According to PBE+D3(BJ), a Ge_Ga center (site 1 of 2) in 2H epsilon-GaSe (1 in 16) has a lattice constant a of 3.794 Å, a lattice constant c of 15.90 Å, a mean distance from the doped site to its 4 nearest neighbours of 2.549 Å and a change in volume per atom of 0.728 %.